Relaxed structures from a DFT study of Si2H6 adsorbed on Ru(0001) precovered with 3.1 Me-amd per nm²

They can include metastable forms and reference structures, such as a clean host or a free molecule. Learned potentials proposed many of the starting structures, and made any amorphous part.

A slab (C20H51N10Ru100Si2), relaxed in rev-vdW-DF2 with the first 50 atoms held:
183
Lattice="13.5531 0 0 -6.7765 11.7373 0 0 0 27.5" pbc="T T F"
Ru 0 1.565 6
Ru 2.711 1.565 6
Ru 5.421 1.565 6
Ru 8.132 1.565 6
Ru 10.842 1.565 6
Ru -1.355 3.912 6
Ru 1.355 3.912 6
Ru 4.066 3.912 6
Ru 6.777 3.912 6
Ru 9.487 3.912 6
Ru -2.711 6.26 6
Ru 0 6.26 6
Ru 2.711 6.26 6
Ru 5.421 6.26 6
Ru 8.132 6.26 6
Ru -4.066 8.607 6
Ru -1.355 8.607 6
Ru 1.355 8.607 6
Ru 4.066 8.607 6
Ru 6.776 8.607 6
Ru -5.421 10.955 6
Ru -2.711 10.955 6
Ru 0 10.955 6
Ru 2.711 10.955 6
Ru 5.421 10.955 6
Ru 1.355 0.782 8.138
Ru 4.066 0.782 8.138
Ru 6.777 0.782 8.138
Ru 9.487 0.782 8.138
Ru 12.198 0.782 8.138
Ru 0 3.13 8.138
Ru 2.711 3.13 8.138
Ru 5.421 3.13 8.138
Ru 8.132 3.13 8.138
Ru 10.843 3.13 8.138
Ru -1.355 5.477 8.138
Ru 1.355 5.477 8.138
Ru 4.066 5.477 8.138
Ru 6.777 5.477 8.138
Ru 9.487 5.477 8.138
Ru -2.711 7.825 8.138
Ru 0 7.825 8.138
Ru 2.711 7.825 8.138
Ru 5.421 7.825 8.138
Ru 8.132 7.825 8.138
Ru -4.066 10.172 8.138
Ru -1.355 10.172 8.138
Ru 1.355 10.172 8.138
Ru 4.066 10.172 8.138
Ru 6.777 10.172 8.138
Ru 1.354 8.597 10.243
Ru 0.009 1.577 10.251
Ru 2.715 1.567 10.274
Ru 5.437 1.584 10.256
Ru 8.152 1.56 10.272
Ru 10.826 1.568 10.258
Ru -1.352 3.911 10.282
Ru 1.36 3.919 10.285
Ru 4.069 3.915 10.287
Ru 6.77 3.917 10.262
Ru 9.491 3.913 10.268
Ru 2.72 6.238 10.264
Ru 8.133 6.25 10.259
Ru -2.714 6.252 10.264
Ru -0.005 6.258 10.279
Ru 5.417 6.273 10.285
Ru -4.059 8.616 10.275
Ru -1.338 8.624 10.288
Ru 4.07 8.598 10.255
Ru 6.79 8.611 10.268
Ru -2.709 10.949 10.282
Ru -5.427 10.952 10.272
Ru 0.005 10.951 10.263
Ru 2.711 10.968 10.273
Ru 5.441 10.954 10.253
Ru 12.231 0.768 12.275
Ru 0.014 3.102 12.306
Ru 5.416 3.115 12.314
Ru 6.793 5.476 12.296
Ru 9.481 5.476 12.299
Ru -2.704 7.804 12.294
Ru 2.761 7.821 12.291
Ru 4.065 10.195 12.287
Ru 1.387 0.761 12.364
Ru 4.067 0.821 12.351
Ru 6.786 0.805 12.397
Ru 9.567 0.817 12.391
Ru 8.113 3.149 12.387
Ru 10.838 3.083 12.354
Ru 2.694 3.17 12.413
Ru 4.088 5.445 12.4
Ru -1.369 5.472 12.402
Ru 1.3 5.527 12.359
Ru 0.021 7.787 12.367
Ru 8.142 7.786 12.38
Ru 5.448 7.873 12.358
Ru 6.752 10.112 12.364
Ru -1.389 10.178 12.409
Ru 1.35 10.153 12.37
Ru -4.072 10.156 12.528
H 2.668 9.426 13.329
N -2.654 10.346 14.062
N -4.626 11.577 14.07
H 6.76 0.921 14.156
N 10.301 2.02 14.245
N 0.767 6.734 14.22
H 12.126 0.891 14.285
H 2.802 7.355 14.301
N 6.032 9.026 14.282
C -3.164 11.721 14.263
H 4.396 10.382 14.385
Si 0.641 11.117 14.363
H 0.691 2.411 14.468
N 8.236 3.035 14.48
N 2.433 3.569 14.468
N 4.157 5.106 14.485
N -1.242 5.628 14.503
N 7.965 7.775 14.468
H 6.258 3.648 14.716
H 5.981 6.089 14.658
H -3.763 6.828 14.668
H 10.562 4.557 14.778
C 1.886 7.346 14.941
H -2.205 8.479 14.905
C 11.451 1.469 14.964
C -0.249 6.309 15.036
C 4.976 9.699 15.043
H -6.494 11.332 14.98
C 9.317 2.551 15.05
C 3.259 4.37 15.146
C 6.943 8.352 15.059
C 1.268 3.044 15.17
C 8.866 6.949 15.249
C -2.624 9.449 15.219
H -0.459 10.587 15.243
C 7.124 3.395 15.344
C 5.086 5.895 15.27
H 1.674 8.378 15.254
C -5.436 11.339 15.263
H 12.088 2.252 15.408
C -2.194 4.988 15.392
H 8.441 5.94 15.402
C 4.064 0.716 15.509
H 5.159 0.767 15.536
H 3.679 1.744 15.479
H 0.605 3.853 15.529
H 4.649 6.874 15.536
H 4.249 8.996 15.489
H -3.632 9.291 15.628
H 11.15 0.747 15.738
H -5.191 10.38 15.746
H 2.183 6.748 15.817
H 5.382 10.343 15.843
H 1.503 0.398 16.008
H 1.532 2.398 16.026
H 6.835 2.556 16.003
H -1.708 4.182 15.971
H 7.358 4.266 15.983
H -1.982 9.861 16.017
H -2.65 5.681 16.118
H 5.407 5.396 16.199
H 9.121 7.381 16.233
H 3.724 0.23 16.444
C 9.471 2.676 16.549
C -0.211 6.647 16.507
Si 1.711 11.145 16.482
C 6.775 8.23 16.559
C 3.214 4.418 16.662
H 0.163 7.669 16.66
H 9.342 3.732 16.837
H 3.14 11.454 16.839
H 10.442 2.338 16.917
H 6.986 7.203 16.885
H 5.769 8.49 16.898
H 1.529 9.72 16.934
H -1.203 6.577 16.964
H 8.693 2.112 17.083
H 3.999 3.763 17.08
H 2.256 4.068 17.056
H 3.392 5.429 17.051
H 0.457 5.967 17.063
H 7.483 8.89 17.09
H 7.654 0.201 17.455

A slab (C20H51N10Ru100Si2), relaxed in rev-vdW-DF2 with the first 50 atoms held:
183
Lattice="13.5531 0 0 -6.7765 11.7373 0 0 0 27.5" pbc="T T F"
Ru 0 1.565 6
Ru 2.711 1.565 6
Ru 5.421 1.565 6
Ru 8.132 1.565 6
Ru 10.842 1.565 6
Ru -1.355 3.912 6
Ru 1.355 3.912 6
Ru 4.066 3.912 6
Ru 6.777 3.912 6
Ru 9.487 3.912 6
Ru -2.711 6.26 6
Ru 0 6.26 6
Ru 2.711 6.26 6
Ru 5.421 6.26 6
Ru 8.132 6.26 6
Ru -4.066 8.607 6
Ru -1.355 8.607 6
Ru 1.355 8.607 6
Ru 4.066 8.607 6
Ru 6.776 8.607 6
Ru -5.421 10.955 6
Ru -2.711 10.955 6
Ru 0 10.955 6
Ru 2.711 10.955 6
Ru 5.421 10.955 6
Ru 1.355 0.782 8.138
Ru 4.066 0.782 8.138
Ru 6.777 0.782 8.138
Ru 9.487 0.782 8.138
Ru 12.198 0.782 8.138
Ru 0 3.13 8.138
Ru 2.711 3.13 8.138
Ru 5.421 3.13 8.138
Ru 8.132 3.13 8.138
Ru 10.843 3.13 8.138
Ru -1.355 5.477 8.138
Ru 1.355 5.477 8.138
Ru 4.066 5.477 8.138
Ru 6.777 5.477 8.138
Ru 9.487 5.477 8.138
Ru -2.711 7.825 8.138
Ru 0 7.825 8.138
Ru 2.711 7.825 8.138
Ru 5.421 7.825 8.138
Ru 8.132 7.825 8.138
Ru -4.066 10.172 8.138
Ru -1.355 10.172 8.138
Ru 1.355 10.172 8.138
Ru 4.066 10.172 8.138
Ru 6.777 10.172 8.138
Ru 0 1.556 10.262
Ru 2.714 1.575 10.293
Ru 5.42 1.567 10.284
Ru 8.132 1.564 10.265
Ru 10.839 1.56 10.268
Ru -1.362 3.903 10.264
Ru 1.35 3.912 10.275
Ru 4.067 3.896 10.275
Ru 6.771 3.916 10.277
Ru 9.487 3.912 10.268
Ru -2.728 6.273 10.268
Ru 0.011 6.259 10.271
Ru 2.697 6.261 10.269
Ru 5.428 6.262 10.267
Ru 8.133 6.266 10.274
Ru -4.068 8.604 10.297
Ru -1.364 8.605 10.276
Ru 1.348 8.599 10.264
Ru 4.068 8.607 10.273
Ru 6.777 8.606 10.278
Ru 5.413 10.949 10.278
Ru -5.421 10.955 10.274
Ru -2.712 10.965 10.286
Ru 0 10.956 10.265
Ru 2.716 10.952 10.282
Ru 1.351 0.784 12.306
Ru 6.806 0.776 12.303
Ru 12.209 0.794 12.301
Ru 8.155 3.15 12.309
Ru 10.81 3.14 12.307
Ru -1.386 5.439 12.288
Ru 9.476 5.448 12.32
Ru 4.104 5.51 12.295
Ru 6.785 5.478 12.317
Ru 2.69 7.799 12.309
Ru 5.397 7.792 12.315
Ru 1.348 10.141 12.298
Ru -4.058 10.198 12.316
Ru 4.064 0.818 12.414
Ru 9.491 0.764 12.413
Ru -0.028 3.109 12.389
Ru 5.439 3.123 12.405
Ru 2.642 3.169 12.369
Ru 1.383 5.452 12.379
Ru -2.66 7.834 12.388
Ru -0.018 7.806 12.367
Ru 8.117 7.836 12.415
Ru -1.328 10.172 12.382
Ru 4.029 10.154 12.394
Ru 6.794 10.172 12.385
N -1.385 7.712 14.227
N 2.018 4.406 14.254
H -1.813 5.621 14.3
H 3.971 5.27 14.356
N 9.591 0.552 14.511
N 4.008 1.105 14.505
N 5.461 2.923 14.501
N 0.009 3.27 14.478
N 8.001 8.049 14.504
N -1.02 9.994 14.455
N 3.715 10.145 14.473
N 6.963 10.126 14.464
H 12.465 0.032 14.575
H 6.338 0.264 14.588
H 7.093 4.221 14.633
H 4.751 8.324 14.62
H -4.004 11.159 14.629
H 11.765 2.228 14.653
H 9.121 2.579 14.701
H 8.736 6.1 14.695
C -1.393 6.435 14.945
C 1.003 3.919 15.045
C 3.08 5.087 15
C -0.993 8.788 14.986
C 7.584 9.153 15.138
C 3.179 11.17 15.148
C 4.677 2.06 15.162
C 4.093 8.96 15.236
C -0.363 11.076 15.181
C 6.475 11.292 15.183
C 3.207 0.183 15.298
H 0.487 0.312 15.34
C 9.124 1.669 15.323
C -1.111 2.813 15.294
C 6.295 3.83 15.285
H -0.391 6.133 15.283
C 8.552 6.984 15.328
H 0.706 10.858 15.328
H 2.757 6.074 15.375
H 3.21 8.344 15.502
H 8.09 1.517 15.689
H -1.693 3.662 15.699
H 5.735 4.706 15.669
H 2.369 0.695 15.807
H 3.458 4.478 15.836
H -2.087 6.453 15.807
H -4.034 7.268 15.787
H -0.79 2.17 16.133
H 6.778 3.327 16.141
H 7.856 6.681 16.135
H -2.977 11.388 16.066
H 9.778 1.859 16.192
H 4.643 9.205 16.162
H 6.023 11.04 16.159
H -0.83 11.269 16.164
H 0.542 8.019 16.265
C -0.43 8.539 16.362
C 1.046 4.147 16.538
H 9.573 4.484 16.496
C 7.848 9.287 16.624
C 2.986 11.05 16.648
C 4.578 2.139 16.673
H 1.335 5.181 16.776
H -4.694 8.931 16.866
H -0.262 9.465 16.918
H 2.677 10.032 16.92
H 9 0.005 17.02
H 3.583 1.841 17.023
H 4.782 3.15 17.044
H 1.793 3.49 17.016
H 0.077 3.951 17.008
H -1.083 7.893 16.963
H -5.783 10.324 16.963
H 5.305 1.462 17.156
H 7.142 8.679 17.217
H 3.923 11.263 17.192
Si 9.374 4.482 17.973
H 7.936 4.747 18.281
H 9.732 3.133 18.51
H -3.172 7.473 18.52
H -1.384 5.848 18.668
Si -2.822 6.099 18.994
H -2.978 6.059 20.479

A slab (C20H51N10Ru100Si2), relaxed in rev-vdW-DF2 with the first 50 atoms held:
183
Lattice="13.5531 0 0 -6.7765 11.7373 0 0 0 27.5" pbc="T T F"
Ru 0 1.565 6
Ru 2.711 1.565 6
Ru 5.421 1.565 6
Ru 8.132 1.565 6
Ru 10.842 1.565 6
Ru -1.355 3.912 6
Ru 1.355 3.912 6
Ru 4.066 3.912 6
Ru 6.777 3.912 6
Ru 9.487 3.912 6
Ru -2.711 6.26 6
Ru 0 6.26 6
Ru 2.711 6.26 6
Ru 5.421 6.26 6
Ru 8.132 6.26 6
Ru -4.066 8.607 6
Ru -1.355 8.607 6
Ru 1.355 8.607 6
Ru 4.066 8.607 6
Ru 6.776 8.607 6
Ru -5.421 10.955 6
Ru -2.711 10.955 6
Ru 0 10.955 6
Ru 2.711 10.955 6
Ru 5.421 10.955 6
Ru 1.355 0.782 8.138
Ru 4.066 0.782 8.138
Ru 6.777 0.782 8.138
Ru 9.487 0.782 8.138
Ru 12.198 0.782 8.138
Ru 0 3.13 8.138
Ru 2.711 3.13 8.138
Ru 5.421 3.13 8.138
Ru 8.132 3.13 8.138
Ru 10.843 3.13 8.138
Ru -1.355 5.477 8.138
Ru 1.355 5.477 8.138
Ru 4.066 5.477 8.138
Ru 6.777 5.477 8.138
Ru 9.487 5.477 8.138
Ru -2.711 7.825 8.138
Ru 0 7.825 8.138
Ru 2.711 7.825 8.138
Ru 5.421 7.825 8.138
Ru 8.132 7.825 8.138
Ru -4.066 10.172 8.138
Ru -1.355 10.172 8.138
Ru 1.355 10.172 8.138
Ru 4.066 10.172 8.138
Ru 6.777 10.172 8.138
Ru 0 1.556 10.262
Ru 2.715 1.575 10.293
Ru 5.418 1.567 10.282
Ru 8.132 1.564 10.265
Ru 10.84 1.56 10.267
Ru -1.362 3.903 10.264
Ru 1.35 3.913 10.275
Ru 4.066 3.896 10.272
Ru 6.773 3.914 10.276
Ru 9.487 3.911 10.267
Ru -2.728 6.273 10.268
Ru 0.012 6.259 10.271
Ru 2.696 6.262 10.268
Ru 5.427 6.263 10.266
Ru 8.133 6.266 10.275
Ru -4.068 8.605 10.299
Ru -1.364 8.605 10.276
Ru 1.348 8.6 10.264
Ru 4.068 8.607 10.275
Ru 6.777 8.606 10.279
Ru 5.414 10.949 10.279
Ru -5.421 10.954 10.275
Ru -2.712 10.963 10.287
Ru 0 10.955 10.265
Ru 2.716 10.952 10.283
Ru 1.35 0.786 12.306
Ru 6.805 0.776 12.301
Ru 12.21 0.794 12.301
Ru 8.153 3.149 12.31
Ru 10.81 3.139 12.305
Ru -1.386 5.439 12.287
Ru 9.475 5.447 12.32
Ru 4.1 5.513 12.29
Ru 6.784 5.474 12.317
Ru 2.69 7.8 12.31
Ru 5.396 7.793 12.316
Ru 1.349 10.142 12.299
Ru -4.058 10.197 12.318
Ru 4.066 0.817 12.412
Ru 9.489 0.77 12.411
Ru -0.027 3.11 12.387
Ru 5.438 3.125 12.399
Ru 2.643 3.17 12.369
Ru 1.384 5.453 12.38
Ru -2.66 7.832 12.388
Ru -0.017 7.806 12.366
Ru 8.118 7.831 12.417
Ru -1.326 10.17 12.385
Ru 4.028 10.159 12.397
Ru 6.796 10.169 12.39
N -1.387 7.701 14.228
N 2.016 4.412 14.259
H -1.801 5.605 14.291
H 3.945 5.331 14.364
N 9.596 0.587 14.512
N 4.021 1.112 14.501
N 5.419 2.97 14.49
N 0.013 3.263 14.475
N 7.998 8.018 14.509
N -1.014 9.982 14.458
N 6.98 10.108 14.471
N 3.709 10.174 14.478
H 12.495 0.021 14.604
H 6.379 0.241 14.587
H 11.767 2.223 14.641
H 4.734 8.348 14.638
H -4.235 11.382 14.589
H 9.117 2.611 14.684
H 6.27 4.88 14.653
H 8.68 6.049 14.705
C -1.384 6.419 14.938
C 1.012 3.9 15.047
C 3.07 5.097 15.011
C -1.004 8.776 14.992
C 7.601 9.131 15.141
C 4.733 2.036 15.159
C 4.078 8.993 15.248
C -0.347 11.056 15.188
C 3.18 11.205 15.151
C 6.504 11.271 15.203
C 3.197 0.198 15.283
C 9.12 1.707 15.316
C -1.102 2.792 15.289
C 6.179 3.955 15.253
H -0.376 6.123 15.268
C 8.546 6.946 15.332
H 0.717 10.82 15.346
H 0.521 0.284 15.368
H 2.724 6.065 15.417
H 7.208 3.615 15.469
H 3.191 8.383 15.518
H 8.085 1.55 15.676
H -1.678 3.633 15.719
H 3.475 4.474 15.825
H -2.073 6.422 15.804
H -4.018 7.208 15.751
H -2.986 11.179 15.831
H 2.55 0.732 16.003
H -0.778 2.128 16.11
H 9.768 1.915 16.188
H 5.695 4.229 16.203
H 7.872 6.677 16.168
H 4.628 9.243 16.173
H 6.056 11.009 16.18
H -0.819 11.265 16.164
H 0.506 8.011 16.303
C -0.468 8.527 16.379
C 1.076 4.078 16.546
C 7.884 9.285 16.622
C 2.981 11.08 16.649
C 4.808 2.009 16.675
H 1.365 5.103 16.817
H 5.231 6.752 16.816
H -4.705 8.829 16.882
H -0.313 9.454 16.939
H 2.611 10.078 16.904
H -5.63 10.339 16.917
H 9.038 0.072 17.033
H 5.846 2.148 17.01
H 1.832 3.404 16.986
H 0.116 3.86 17.023
H -1.133 7.879 16.966
H 4.443 1.065 17.089
H 4.215 2.821 17.13
H 7.114 8.79 17.239
H 3.93 11.222 17.196
H 1.882 7.147 18.201
Si 4.997 6.445 18.257
H 4.864 4.965 18.426
H 6.182 6.9 19.048
Si 3.058 7.488 19.059
H 3.213 8.973 19.077
H 2.771 7.028 20.451
